Y3Co2Pd (P4/mmm) by r²SCAN -> absorptive part ε$_{2}$ of the interband dielectric function averaged from 800 to 2500 nm 14